Crystal	Symmetry	Theory	Real part of the refractive index	Δn
K2MgBeF6	#225	r2SCAN, of the electrons alone, at long wavelengths	1.463	0.000
NaTlSe2	R-3m	r2SCAN, of the electrons alone	2.986	0.649
ZrGe2O6	C2	r2SCAN, of the electrons alone, at long wavelengths	1.703	0.065
Y2CS	R-3m	r2SCAN, of the electrons alone, at long wavelengths	3.848	0.556